Task: estimate the r²SCAN ΔSCF result for an O atom (neighbours Ga at 1.82 Å (which has 4 O), In at 2.07 Å (4 O), In at 2.20 Å (5 O); 2.48 Å from the defect) at interstitial H (charge -1; as H on metal; nearest metals In at 2.0 Å, In at 2.0 Å, Zn at 2.4 Å, Zn at 2.9 Å and In at 3.1 Å) in low-density amorphous InGaZnO4 (5.53 g/cm³) (remark: not checked against measurements; a learned potential made the glass; usually not the lowest form at this charge; without the cell's charged background, about 0.2 eV higher per unit of positive charge).
Answer: ΔE_B(O 1s) with respect to the pristine-film O average -0.40 eV